Sc₂Fe₃Si₃ (P4/nmm, No. 129) by r2SCAN meta-GGA -> largest atomic moment 2.27 μB, magnetisation 0.00 T, size of the spin polarisation at Fermi level 0.00 %, lead of parallel spins over the best other order -9 meV per magnetic atom
Mg₃AgSb₃ (R3̄m, No. 166) by r²SCAN+rVV10 -> density 5.18 g/cm³, energy above competing phases 53 meV/atom, cohesive energy 2.73 eV/atom, states at Fermi level 0.16 per eV per atom